Relaxed structures from a DFT study of interstitial H near the interface of ZrO2/SiO2 on Si(001)

They can include metastable forms and reference structures, such as a clean host or a free molecule. Learned potentials proposed many of the starting structures, and made any amorphous part.

A periodic cell (H5O130Si122Zr33, charge +1), relaxed in r2SCAN:
290
Lattice="10.8885 0 0 0 10.8885 0 1.0815 -0.3679 38.1182" pbc="T T T"
O 2.865 2.72 0.145
O 8.344 8.079 0.176
Si 4.04 3.849 0.302
Si 9.483 9.235 0.328
Si 1.604 1.725 0.439
Si 1.987 7.054 0.437
Si 4.1 9.367 0.432
Si 7.208 6.962 0.536
Si 7.523 1.802 0.601
Si 9.194 3.576 0.649
Si 2.833 0.039 1.632
Si 0.249 8.143 1.624
Si 8.488 0.011 1.737
Si 5.678 2.777 1.677
Si 3.031 5.451 1.74
Si 8.314 5.38 1.837
Si 5.638 8.193 1.765
Si 0.118 2.756 1.881
Si 4.277 1.369 2.998
Si 1.546 9.539 3.048
Si 1.569 4.15 3.102
Si 4.347 6.796 3.149
Si 9.783 6.782 3.052
Si 7.04 9.565 3.075
Si 9.793 1.285 3.218
Si 6.927 4.096 3.191
Si 5.635 0.022 4.412
Si 2.937 2.729 4.405
Si 2.924 8.181 4.42
Si 8.404 8.163 4.409
Si 8.355 2.697 4.467
Si 0.224 5.477 4.48
Si 0.261 10.837 4.533
Si 5.646 5.462 4.563
Si 1.613 1.371 5.824
Si 6.987 1.356 5.812
Si 4.255 4.074 5.833
Si 9.738 4.08 5.809
Si 1.576 6.84 5.817
Si 7.058 6.83 5.84
Si 4.294 9.537 5.796
Si 9.739 9.494 5.832
Si 8.366 -0.008 7.149
Si 2.957 0.012 7.192
Si 0.219 2.723 7.17
Si 5.642 2.724 7.17
Si 8.396 5.442 7.195
Si 2.916 5.464 7.169
Si 0.211 8.153 7.197
Si 5.666 8.186 7.175
Si 9.721 1.355 8.513
Si 1.566 4.111 8.529
Si 7.003 4.077 8.532
Si 4.298 6.803 8.528
Si 1.575 9.524 8.533
Si 7.032 9.542 8.541
Si 4.32 1.374 8.557
Si 9.748 6.801 8.571
Si 5.698 0.02 9.905
Si 11.061 -0.027 9.866
Si 8.351 2.702 9.888
Si 2.96 2.779 9.872
Si 5.653 5.44 9.898
Si 11.101 5.438 9.922
Si 2.954 8.174 9.892
Si 8.372 8.171 9.914
Si 1.566 1.376 11.11
Si 9.686 4.08 11.233
Si 4.357 9.531 11.233
Si 7.03 1.355 11.325
Si 4.322 4.099 11.31
Si 1.588 6.816 11.255
Si 6.994 6.811 11.26
Si 9.71 9.532 11.305
Si 2.972 0.082 12.439
Si 11.063 2.651 12.471
Si 2.968 5.509 12.641
Si 8.343 5.457 12.616
Si 11.113 8.17 12.618
Si 8.332 -0.042 12.735
Si 5.682 2.724 12.698
Si 5.683 8.177 12.668
Si 1.532 4.036 13.749
Si 1.672 9.605 13.784
Si 4.283 1.306 13.972
Si 9.787 1.323 13.969
Si 9.736 6.813 13.974
Si 7.016 4.117 14.072
Si 4.256 6.913 14.083
Si 7.002 9.479 14.194
Si 2.627 2.513 15.104
Si 10.944 5.181 15.113
Si 0.562 0.182 15.202
Si 8.734 2.969 15.232
Si 3.28 8.764 15.258
Si 5.094 10.394 15.284
Si 5.851 5.764 15.352
Si 8.24 7.846 15.499
O 1.571 1.388 15.656
O 9.852 4.083 15.725
O 7.062 6.762 15.809
H 0.85 5.81 16.192
O 3.062 3.336 16.439
O 8.181 2.198 16.566
O 11.197 10.24 16.599
H 5.369 -0.063 16.685
O 2.484 8.632 16.721
O 5.106 5.415 16.761
O 8.906 8.111 16.988
Si 1.282 9.351 17.565
O 6.485 3.577 17.946
Si 2.592 3.389 17.985
O 10.024 5.925 18.017
Si 7.866 2.739 18.056
O 1.07 3.989 18.106
Si 5.308 4.663 18.165
Si 9.78 7.515 18.227
O 11.221 8.248 18.271
O 2.669 1.903 18.594
O 9.232 3.487 18.555
O 3.825 4.211 18.678
Si 10.507 4.513 18.669
O 1.973 10.255 18.718
O 7.46 1.533 19.028
O 5.922 5.599 19.342
Si 2.065 0.757 19.538
O 8.997 7.749 19.662
O 0.567 1.265 19.929
O 6.647 10.115 20.026
O 10.743 4.776 20.244
Si 7.536 0.573 20.305
O 9.125 0.256 20.502
Si 6.371 5.213 20.849
O 2.944 0.576 20.884
Si 10.397 1.031 21.101
O 7.827 4.579 21.122
Si 9.195 8.016 21.253
Zr 5.966 8.827 21.343
O 5.299 4.156 21.494
O 6.344 6.674 21.573
O 10.378 8.976 21.603
O 7.079 1.234 21.702
O 3.265 5.758 21.745
Zr 9.73 4.483 21.848
O 10.031 2.418 21.928
O 4.121 8.242 21.987
O 9.335 6.62 22.127
O 7.848 8.603 22.068
O 2.859 3.148 22.203
O 1.528 7.659 22.248
Si 3.907 4.361 22.254
O 11.066 0.294 22.39
Si 3.004 7.172 22.466
O 5.34 10.319 22.633
Zr 3.16 1.027 22.797
O 11.303 4.824 23.204
Zr 0.674 9.227 23.182
Zr 7.579 6.642 23.383
O 2.567 9.963 23.364
Zr 6.587 0.868 23.597
O 4.893 1.967 23.668
O 1.621 1.814 23.823
O 3.87 4.578 23.916
O 6.467 5.018 23.933
Zr 10.435 1.55 24.018
O 8.86 4.881 24.002
O 8.417 2.011 24.08
O 3.328 7.188 24.137
O 5.879 7.622 24.132
Zr 1.858 3.834 24.218
Zr 4.428 9.202 24.208
Zr 10.424 6.029 24.812
O 11.455 7.845 24.776
O 10.633 10.618 24.826
O 8.717 7.466 24.86
O 6.244 10.15 24.958
Zr 7.53 3.631 25.134
Zr 5.026 5.941 25.088
O 3.726 0.316 25.18
O 10.985 3.098 25.329
O 6.591 1.685 25.636
O 1.376 5.475 25.562
Zr 4.539 2.218 25.809
O 2.712 3.038 25.994
O 5.597 4.023 26.067
Zr 2.13 7.317 26.123
O 3.72 8.753 26.133
O 6.692 6.291 26.454
O 3.754 6.024 26.646
O 8.597 9.777 26.617
O 9.773 6.008 26.703
Zr 6.8 -0.214 26.845
Zr 8.294 7.601 26.869
Zr 10.518 10.427 26.89
O 1.476 0.798 27
O 1.29 9.139 27.003
Zr 3.045 10.473 27.015
O 9.927 1.476 27.141
O 8 3.761 27.051
Zr 0.937 2.751 27.226
O 4.722 0.899 27.47
O 6.482 8.848 27.706
Zr 6.496 4.922 28.022
O 9.984 7.968 28.13
O 1.852 6.854 28.191
O 7.274 1.132 28.323
O 10.396 3.943 28.335
Zr 8.898 2.494 28.539
O 2.246 3.772 28.455
O 4.896 3.682 28.614
Zr 3.357 5.481 28.631
O 8.027 6.197 28.691
Zr 9.965 5.894 28.872
O 5.201 6.414 29.01
O 2.829 9.649 29.007
O 10.618 10.352 29.023
Zr 0.848 8.54 29.115
Zr 5.601 1.872 29.349
O 0.864 1.895 29.526
O 7.294 3.466 29.563
Zr 5.786 8.349 29.551
O 5.4 10.504 29.847
O 3.703 1.503 30.028
O 11.034 7 30.298
Zr 2.329 2.966 30.354
O 9.233 1.871 30.462
O 2.846 5.136 30.539
O 7.393 8.241 30.585
Zr 3.572 10.366 30.687
Zr 10.873 0.504 30.752
O 9.546 4.663 30.947
O 0.988 9.395 31.045
O 4.442 8.493 31.126
O 5.845 2.48 31.427
Zr 7.91 3.257 31.565
O 1.938 0.903 31.789
O 1.051 3.697 31.874
O 3.528 3.405 32.226
Si 10.577 4.524 32.168
O 7.039 4.96 32.242
Si 7.7 8.436 32.157
Zr 11.162 7.913 32.288
O 2.411 7.233 32.448
O 9.169 7.891 32.437
O 9.871 0.062 32.466
Zr 2.528 5.192 32.619
O 7.435 9.974 32.566
Si 4.833 2.601 32.698
O 7.831 1.736 32.84
O 11.232 5.849 32.821
O 3.158 9.861 32.916
O 6.514 7.601 32.985
Si 8.412 0.267 33.13
O 4.239 1.134 33.091
Si 2.72 0.511 33.179
O 4.721 5.971 33.208
Zr 4.061 8.004 33.153
O 9.772 3.644 33.31
Si 6.37 5.949 33.29
O 5.435 3.32 34.037
O 11.214 8.735 34.153
O 1.889 0.816 34.498
O 2.431 5.161 34.63
O 7.205 5.794 34.696
O 8.321 0.131 34.762
Si 9.996 3.468 34.949
O 3.295 7.657 35.049
O 11.508 2.914 35.307
O 9.196 7.501 35.447
O 3.484 2.544 35.527
O 8.756 2.615 35.494
O 9.732 5.001 35.513
Si 10.663 8.202 35.537
Si 5.111 2.806 35.568
Si 2.476 6.406 35.625
O 6.207 1.588 35.72
Si 1.957 1.961 35.651
H 11.081 5.974 35.727
Si 8.449 6.069 35.689
Si 7.824 1.294 35.77
O 11.652 6.795 35.793
O 5.427 3.82 36.809
O 10.904 9.144 36.829
O 1.866 1.257 37.105
O 2.723 5.928 37.136
O 7.856 5.978 37.184
O 8.186 0.811 37.255
H 5.821 9.564 37.329
H 10.746 3.632 37.432
O 4.106 7.851 38.065

A periodic cell (H5O130Si122Zr33, charge +1), relaxed in r2SCAN:
290
Lattice="10.8885 0 0 0 10.8885 0 1.0815 -0.3679 38.1182" pbc="T T T"
O 2.873 2.705 0.14
O 8.33 8.088 0.192
Si 4.045 3.837 0.306
Si 9.46 9.257 0.319
Si 1.993 7.028 0.387
Si 4.101 9.354 0.423
Si 1.618 1.707 0.456
Si 7.223 6.944 0.533
Si 7.52 1.782 0.604
Si 9.187 3.565 0.636
Si 2.843 0.022 1.639
Si 0.249 8.133 1.576
Si 5.682 2.766 1.679
Si 3.029 5.446 1.728
Si 8.483 0.006 1.757
Si 8.322 5.366 1.841
Si 5.638 8.174 1.753
Si 0.117 2.75 1.872
Si 4.28 1.36 3.001
Si 9.794 6.782 3.034
Si 1.539 9.517 3.029
Si 1.568 4.145 3.093
Si 4.345 6.787 3.143
Si 7.03 9.553 3.074
Si 9.794 1.286 3.221
Si 6.93 4.088 3.191
Si 5.634 0.013 4.413
Si 2.935 2.724 4.399
Si 2.921 8.174 4.411
Si 8.407 8.154 4.398
Si 8.357 2.694 4.47
Si 0.226 5.476 4.471
Si 0.265 10.826 4.521
Si 5.646 5.456 4.558
Si 6.989 1.35 5.811
Si 1.614 1.362 5.816
Si 4.255 4.068 5.828
Si 9.74 4.081 5.805
Si 1.578 6.834 5.812
Si 7.06 6.824 5.832
Si 4.29 9.53 5.792
Si 9.74 9.489 5.822
Si 8.369 -0.013 7.145
Si 2.958 0.008 7.189
Si 0.221 2.718 7.162
Si 5.643 2.719 7.165
Si 8.398 5.44 7.191
Si 2.917 5.46 7.165
Si 0.212 8.15 7.19
Si 5.668 8.181 7.168
Si 9.723 1.353 8.507
Si 1.567 4.106 8.524
Si 7.005 4.073 8.527
Si 4.301 6.8 8.523
Si 1.575 9.52 8.529
Si 7.034 9.538 8.535
Si 4.321 1.371 8.553
Si 9.749 6.8 8.566
Si 5.701 0.018 9.9
Si 11.063 -0.028 9.862
Si 8.354 2.7 9.883
Si 2.962 2.776 9.868
Si 5.656 5.438 9.893
Si 11.104 5.436 9.916
Si 2.956 8.172 9.887
Si 8.374 8.17 9.91
Si 1.568 1.374 11.107
Si 9.689 4.079 11.229
Si 4.359 9.53 11.229
Si 7.033 1.353 11.32
Si 4.324 4.098 11.306
Si 1.59 6.815 11.251
Si 6.995 6.81 11.256
Si 9.711 9.532 11.301
Si 2.974 0.081 12.436
Si 11.066 2.652 12.467
Si 2.971 5.509 12.638
Si 8.346 5.458 12.611
Si 11.116 8.17 12.614
Si 8.336 -0.042 12.732
Si 5.685 2.724 12.694
Si 5.686 8.177 12.664
Si 1.535 4.037 13.746
Si 1.674 9.606 13.782
Si 4.286 1.307 13.968
Si 9.79 1.325 13.966
Si 9.739 6.814 13.97
Si 7.019 4.119 14.067
Si 4.259 6.914 14.081
Si 7.004 9.48 14.19
Si 2.631 2.514 15.101
Si 10.947 5.184 15.109
Si 0.566 0.186 15.2
Si 8.738 2.973 15.228
Si 5.856 5.766 15.348
Si 3.283 8.766 15.255
Si 5.097 10.395 15.28
Si 8.243 7.848 15.494
O 1.576 1.39 15.657
O 9.855 4.086 15.727
O 7.066 6.763 15.81
H 0.852 5.812 16.189
O 3.068 3.338 16.437
O 8.185 2.206 16.565
O 11.201 10.245 16.6
H 5.372 -0.062 16.682
O 2.49 8.637 16.723
O 5.113 5.416 16.76
O 8.909 8.115 16.986
Si 1.287 9.356 17.563
Si 2.599 3.394 17.982
O 6.493 3.584 17.958
O 10.027 5.931 18.021
Si 7.874 2.745 18.054
O 1.077 3.995 18.108
Si 5.314 4.669 18.165
Si 9.784 7.522 18.224
O 11.224 8.255 18.272
O 2.673 1.909 18.596
O 9.239 3.491 18.559
O 3.832 4.215 18.679
Si 10.514 4.519 18.666
O 1.975 10.259 18.721
O 7.472 1.536 19.024
O 5.924 5.608 19.343
Si 2.067 0.763 19.536
O 9.002 7.759 19.662
O 0.568 1.271 19.93
O 6.652 10.124 20.03
O 10.751 4.783 20.244
Si 7.539 0.584 20.306
O 9.125 0.265 20.517
Si 6.376 5.222 20.849
O 2.943 0.585 20.887
Si 10.402 1.04 21.104
O 7.833 4.59 21.127
Si 9.199 8.027 21.251
Zr 5.971 8.833 21.34
O 5.304 4.166 21.496
O 6.35 6.684 21.573
O 10.38 8.989 21.607
O 7.072 1.25 21.699
O 3.268 5.768 21.74
Zr 9.738 4.496 21.846
O 10.04 2.429 21.933
O 4.126 8.252 21.992
O 9.342 6.632 22.129
O 7.853 8.612 22.07
O 2.86 3.158 22.203
Si 3.909 4.371 22.249
O 1.532 7.67 22.244
O 11.074 0.306 22.394
Si 3.007 7.181 22.463
O 5.339 10.33 22.63
Zr 3.161 1.038 22.796
O 11.31 4.836 23.21
Zr 0.678 9.234 23.183
Zr 7.588 6.657 23.384
O 2.569 9.973 23.366
Zr 6.583 0.88 23.591
O 4.891 1.98 23.672
O 1.625 1.826 23.832
O 3.871 4.591 23.912
O 6.474 5.034 23.921
Zr 10.438 1.562 24.015
O 8.867 4.89 24.009
O 8.418 2.017 24.078
O 3.33 7.195 24.135
O 5.884 7.634 24.132
Zr 1.865 3.845 24.221
Zr 4.43 9.21 24.202
Zr 10.428 6.034 24.823
O 11.462 7.848 24.776
O 10.636 10.633 24.833
O 8.724 7.467 24.876
O 6.253 10.157 24.95
Zr 7.528 3.639 25.121
Zr 5.031 5.952 25.078
O 3.725 0.328 25.182
O 10.985 3.112 25.332
O 6.59 1.691 25.636
O 1.382 5.479 25.573
Zr 4.544 2.227 25.82
O 2.714 3.052 26.007
O 5.602 4.037 26.044
Zr 2.133 7.322 26.126
O 3.713 8.763 26.128
O 6.706 6.297 26.454
O 3.764 6.038 26.639
O 8.615 9.758 26.646
O 9.795 6.03 26.724
Zr 6.812 -0.22 26.835
Zr 8.309 7.584 26.888
Zr 10.527 10.445 26.896
O 1.48 0.816 27.031
O 8 3.762 27.04
O 1.279 9.138 27.012
Zr 3.046 10.48 27.011
O 9.93 1.491 27.144
Zr 0.929 2.77 27.223
O 4.726 0.888 27.467
O 6.455 8.86 27.694
Zr 6.497 4.922 28.014
O 1.86 6.853 28.206
O 9.987 7.944 28.206
O 7.272 1.13 28.315
O 10.384 3.951 28.34
Zr 8.882 2.507 28.53
O 2.223 3.784 28.482
O 4.898 3.658 28.559
Zr 3.365 5.468 28.62
O 8.041 6.17 28.701
Zr 9.976 5.894 28.922
O 5.211 6.408 28.989
O 2.834 9.647 28.996
O 10.624 10.358 29.023
Zr 0.855 8.528 29.13
Zr 5.59 1.859 29.333
Zr 5.729 8.358 29.528
O 11.714 1.945 29.583
O 7.278 3.467 29.562
O 5.375 10.521 29.853
O 3.672 1.516 30.008
Zr 2.325 2.986 30.383
O 11.078 6.985 30.374
O 9.2 1.866 30.459
O 3.02 5.094 30.547
O 7.344 8.25 30.54
Zr 10.845 0.517 30.748
Zr 3.547 10.381 30.681
O 9.556 4.655 30.965
O 1.007 9.447 31.036
O 4.392 8.501 31.111
O 5.853 2.433 31.418
Zr 7.903 3.229 31.564
O 1.904 0.958 31.817
O 1.127 3.979 31.893
Si 7.664 8.471 32.106
O 3.545 3.294 32.247
Si 10.546 4.525 32.212
O 7.079 4.947 32.271
Zr 11.148 8.048 32.319
O 9.158 7.994 32.355
O 9.839 0.041 32.454
O 2.351 7.171 32.472
O 7.374 10.004 32.515
Si 4.865 2.5 32.708
Zr 2.814 5.169 32.664
O 7.816 1.73 32.856
O 6.509 7.607 32.947
O 3.056 9.836 32.895
Si 8.379 0.25 33.127
O 4.253 1.032 33.07
O 10.827 5.928 33.065
Si 2.69 0.501 33.185
O 4.753 5.942 33.173
Zr 4.001 8.033 33.168
O 9.843 3.502 33.282
Si 6.414 5.969 33.291
O 5.439 3.251 34.036
H 10.631 5.841 34.024
O 11.166 8.778 34.161
O 1.897 0.788 34.522
O 2.326 5.208 34.579
O 7.188 5.845 34.714
O 8.277 0.073 34.751
Si 9.991 3.396 34.954
O 3.362 7.596 35.007
O 11.505 2.867 35.328
O 9.671 4.942 35.38
O 9.233 7.476 35.424
O 3.481 2.531 35.519
O 8.757 2.534 35.49
Si 5.113 2.766 35.585
Si 2.375 6.441 35.636
Si 10.715 8.183 35.591
O 6.193 1.534 35.732
Si 1.958 1.936 35.676
Si 8.482 6.061 35.684
Si 7.809 1.23 35.783
O 11.749 6.968 35.874
O 5.445 3.789 36.807
O 10.8 9.236 36.833
O 1.885 1.223 37.12
O 2.803 5.877 37.089
O 7.908 5.935 37.183
O 8.173 0.76 37.268
H 5.824 9.56 37.327
H 10.713 3.644 37.416
O 4.101 7.85 38.046

A periodic cell (H5O130Si122Zr33, charge -1), relaxed in r2SCAN:
290
Lattice="10.8885 0 0 0 10.8885 0 1.0815 -0.3679 38.1182" pbc="T T T"
O 2.869 2.719 0.198
Si 4.049 3.845 0.313
Si 7.243 6.962 0.338
O 8.366 8.142 0.265
Si 9.505 9.291 0.304
Si 2.015 7.039 0.399
Si 4.123 9.373 0.428
Si 1.613 1.712 0.454
Si 7.532 1.784 0.579
Si 9.214 3.555 0.62
Si 2.853 0.035 1.639
Si 0.267 8.143 1.576
Si 5.698 2.772 1.668
Si 8.311 5.392 1.737
Si 3.047 5.455 1.742
Si 5.684 8.155 1.689
Si 8.504 0.021 1.75
Si 0.118 2.744 1.887
Si 4.295 1.369 2.993
Si 9.785 6.775 2.99
Si 1.556 9.521 3.028
Si 7.041 9.547 3.038
Si 1.577 4.149 3.09
Si 6.96 4.114 3.147
Si 4.378 6.808 3.119
Si 9.799 1.289 3.232
Si 5.65 0.008 4.391
Si 2.948 2.729 4.394
Si 0.22 5.484 4.448
Si 2.945 8.178 4.4
Si 8.416 8.153 4.371
Si 8.363 2.713 4.456
Si 5.667 5.462 4.533
Si 0.275 10.825 4.519
Si 1.624 1.365 5.81
Si 6.996 1.355 5.79
Si 4.273 4.077 5.812
Si 9.749 4.088 5.797
Si 1.585 6.836 5.79
Si 7.073 6.828 5.817
Si 4.305 9.535 5.784
Si 9.745 9.482 5.809
Si 8.376 -0.011 7.128
Si 2.925 5.463 7.148
Si 2.967 0.009 7.182
Si 0.229 2.721 7.153
Si 5.651 2.72 7.153
Si 8.406 5.444 7.184
Si 0.221 8.148 7.179
Si 5.679 8.181 7.157
Si 4.328 1.374 8.546
Si 9.729 1.352 8.497
Si 1.577 4.108 8.514
Si 7.012 4.074 8.519
Si 4.306 6.801 8.512
Si 1.582 9.52 8.521
Si 7.042 9.54 8.526
Si 9.758 6.8 8.56
Si 5.706 0.018 9.894
Si 11.068 -0.029 9.855
Si 8.359 2.699 9.877
Si 2.967 2.777 9.864
Si 5.659 5.436 9.886
Si 11.11 5.434 9.911
Si 2.962 8.171 9.881
Si 8.381 8.17 9.904
Si 1.571 1.374 11.104
Si 9.694 4.076 11.226
Si 1.595 6.812 11.248
Si 4.363 9.53 11.225
Si 7.037 1.352 11.317
Si 4.328 4.098 11.303
Si 7 6.807 11.251
Si 9.717 9.53 11.297
Si 2.976 0.079 12.435
Si 11.07 2.649 12.47
Si 2.974 5.506 12.639
Si 8.347 5.452 12.611
Si 11.119 8.165 12.612
Si 8.339 -0.045 12.729
Si 5.688 2.722 12.693
Si 5.689 8.174 12.662
Si 1.538 4.034 13.751
Si 1.676 9.601 13.781
Si 4.287 1.306 13.969
Si 9.79 1.32 13.968
Si 9.74 6.808 13.969
Si 7.02 4.113 14.073
Si 4.262 6.912 14.083
Si 7.009 9.474 14.189
Si 2.631 2.51 15.111
Si 10.945 5.176 15.114
Si 0.564 0.176 15.2
Si 8.734 2.96 15.24
Si 3.284 8.766 15.259
Si 5.101 10.393 15.278
Si 5.854 5.761 15.356
Si 8.247 7.841 15.498
O 1.575 1.381 15.651
O 9.853 4.077 15.722
O 7.067 6.759 15.809
H 0.847 5.806 16.195
O 3.057 3.32 16.454
O 8.186 2.189 16.575
O 11.202 10.239 16.6
H 5.378 -0.064 16.679
O 2.493 8.644 16.725
O 5.107 5.416 16.765
O 8.916 8.105 16.984
Si 1.288 9.358 17.576
O 6.485 3.574 17.93
Si 2.587 3.383 18.003
O 10.027 5.924 18.025
Si 7.864 2.735 18.067
O 1.068 3.991 18.116
Si 5.312 4.661 18.173
Si 9.783 7.515 18.235
O 11.228 8.245 18.265
O 2.655 1.902 18.623
O 9.231 3.488 18.551
O 3.827 4.207 18.679
Si 10.505 4.513 18.692
O 1.971 10.262 18.728
O 7.446 1.537 19.041
O 5.929 5.59 19.345
Si 2.059 0.754 19.578
O 8.998 7.762 19.659
O 11.444 1.249 19.958
O 6.627 10.12 20.043
Si 7.518 0.576 20.328
O 10.738 4.773 20.26
O 9.109 0.262 20.506
O 2.938 0.572 20.915
Si 6.377 5.219 20.864
Si 10.376 1.03 21.131
O 7.828 4.569 21.116
Si 9.196 8.025 21.257
Zr 5.958 8.84 21.387
O 5.294 4.172 21.502
O 6.361 6.688 21.566
O 10.393 8.971 21.589
O 7.065 1.237 21.721
O 3.257 5.762 21.744
O 10.02 2.426 21.938
Zr 9.725 4.483 21.883
O 4.106 8.244 21.932
O 9.324 6.623 22.116
O 7.861 8.622 22.076
O 2.868 3.146 22.216
Si 3.902 4.371 22.269
O 1.522 7.66 22.252
O 11.019 0.286 22.422
Si 3.002 7.183 22.461
O 5.313 10.34 22.656
Zr 3.171 1.032 22.843
O 11.302 4.821 23.216
Zr 0.665 9.222 23.203
Zr 7.588 6.665 23.403
O 2.554 9.957 23.372
Zr 6.579 0.879 23.633
O 4.896 1.99 23.695
O 1.608 1.811 23.823
O 3.858 4.602 23.922
O 6.469 5.042 23.919
O 8.86 4.888 24.003
Zr 10.426 1.541 24.068
O 8.409 2.014 24.091
O 3.339 7.212 24.126
O 5.879 7.655 24.107
Zr 1.855 3.832 24.244
Zr 4.415 9.223 24.24
Zr 10.42 6.024 24.849
O 11.455 7.836 24.781
O 8.726 7.473 24.875
O 10.628 10.611 24.852
O 6.237 10.163 24.975
Zr 7.517 3.641 25.148
Zr 5.03 5.958 25.09
O 3.717 0.325 25.17
O 10.982 3.102 25.349
O 1.382 5.475 25.573
O 6.589 1.692 25.658
Zr 4.539 2.223 25.863
O 2.708 3.032 26.001
O 5.59 4.033 26.04
Zr 2.132 7.316 26.145
O 3.719 8.76 26.147
O 6.701 6.283 26.437
O 3.755 6.028 26.631
O 8.585 9.782 26.632
O 9.776 6.005 26.723
Zr 6.786 -0.216 26.883
Zr 8.29 7.605 26.901
Zr 10.502 10.424 26.94
O 1.464 0.798 27.001
O 7.998 3.761 27.049
O 1.278 9.135 27.008
Zr 3.022 10.471 27.039
O 9.915 1.478 27.161
Zr 0.922 2.745 27.271
O 4.714 0.872 27.472
O 6.47 8.836 27.696
Zr 6.498 4.914 28.032
O 9.971 7.972 28.142
O 1.878 6.865 28.193
O 7.268 1.138 28.337
O 10.387 3.947 28.36
O 2.247 3.753 28.459
Zr 8.891 2.494 28.589
O 4.907 3.645 28.563
Zr 3.351 5.462 28.645
O 8.013 6.21 28.688
Zr 9.951 5.894 28.927
O 5.202 6.384 28.99
O 2.816 9.667 29.002
O 10.605 10.351 29.041
Zr 0.843 8.534 29.15
Zr 5.597 1.867 29.393
O 0.852 1.889 29.529
O 7.299 3.489 29.582
Zr 5.751 8.332 29.554
O 5.399 10.52 29.84
O 3.691 1.515 30.037
O 11.055 6.983 30.281
Zr 2.301 2.977 30.396
O 9.228 1.867 30.479
O 2.862 5.118 30.525
O 7.351 8.195 30.567
Zr 3.57 10.368 30.699
Zr 10.867 0.498 30.793
O 9.526 4.687 30.974
O 4.416 8.497 31.079
O 0.986 9.41 31.052
O 5.826 2.505 31.429
Zr 7.904 3.285 31.632
O 1.92 0.921 31.814
O 1.027 3.73 31.867
Si 7.675 8.423 32.139
O 3.496 3.4 32.246
Si 10.555 4.554 32.213
O 7.012 4.927 32.329
O 9.191 8.001 32.341
Zr 11.172 7.948 32.383
O 9.834 0.07 32.475
O 2.415 7.261 32.452
O 7.384 9.976 32.492
Si 4.813 2.613 32.706
Zr 2.524 5.227 32.667
O 7.792 1.719 32.844
O 11.242 5.881 32.812
O 3.17 9.864 32.878
O 6.51 7.58 32.977
Si 8.358 0.24 33.123
O 4.245 1.129 33.073
O 4.671 5.963 33.101
Si 2.729 0.502 33.187
Zr 4.08 7.991 33.19
O 9.784 3.613 33.321
Si 6.316 5.928 33.374
H 8.852 6.044 33.886
O 5.418 3.315 34.044
O 11.229 8.775 34.173
O 1.936 0.765 34.532
O 2.409 5.228 34.63
O 8.217 0.035 34.741
O 6.85 5.817 34.885
Si 10.013 3.449 34.989
O 3.424 7.624 35.038
O 11.544 2.865 35.301
Si 8.519 6.079 35.365
O 8.843 2.446 35.454
O 3.501 2.526 35.55
Si 5.125 2.804 35.579
O 9.267 7.585 35.552
Si 10.752 8.193 35.611
O 6.217 1.584 35.724
Si 1.972 1.939 35.663
O 9.688 4.853 35.662
Si 2.429 6.473 35.663
Si 7.824 1.227 35.761
O 11.838 7.038 35.966
O 5.436 3.796 36.835
O 10.877 9.289 36.849
O 7.942 6.045 37.013
O 1.894 1.234 37.125
O 2.866 5.878 37.116
O 8.156 0.751 37.265
H 5.821 9.598 37.33
H 10.837 3.572 37.425
O 4.105 7.881 38.083
